Calculated properties

Q: What does ωB97M-V/SMD//B3LYP-D4 with no outer waters give for aqueous [Zn(C5H10NO2S)(H2O)3]⁺ (octahedral, singlet, ligand bound by 1 amine N, 1 carboxyl O and 1 thioether S; ligand, in any protonation state: L-methioninate)?
A: The Zn-O(carboxyl) bond order (Wiberg) is 0.12, the Wiberg bond index (WBI) for Zn–N(amine) is 0.15, the Wiberg bond order from Zn to the ligand's thioether S is 0.15, the lowest Wiberg index between zinc and an aqua ligand is 0.09 and the maximum zinc–water bond order (Wiberg) is 0.11.